compound; system; theory; remark; E_slab+ads − E_slab − E_ads,free [eV]
SO2 adsorbed on the α-cristobalite SiO2 (101) surface (4.9 single silanols nm⁻²); molecular adsorbate, areal density 0.61 nm⁻²; ωB97M-V//r²SCAN+rVV10; the same calculation in r2SCAN+rVV10 missed its lab check; -0.51